{"formula": "reaction MoOCl3* + B* → MoOCl2* + BCl* on the Mo(110) surface", "xc": "RPBE//rev-vdW-DF2", "remark": "only an estimate, as no saddle converged", "activation barrier from the separately adsorbed reactants [eV]": 1.08}
{"formula": "the reaction CH2CH* + O* → C2H2* + OH* on Ru(10-11)", "xc": "optB88-vdW//rev-vdW-DF2", "remark": "the same calculation in rev-vdW-DF2 missed its lab check", "activation barrier from the separately adsorbed reactants [eV]": 0.97}